Calculated properties

* ZrWMo₂S₈ in P6̄m2, neutral missing molybdenum atom, 36-atom simulation cell: OFR2 electronic DOS in a window of about ±0.4 eV centered on the Fermi energy 0.179 states/eV per atom
* Ta2MoCo in P4/mmm: DFT-PBEsol softest optical mode frequency at q = 0 (negative if unstable) 87.29 cm-1
* PdGaAl in I4mm, tin at the gallium position, 1-in-9 replacement: DFT-r2SCAN energy of substitution 1.05 eV
* ZnAlGaSeTe₃ in P1: vdW-DF2 E_f -0.58 eV atom⁻¹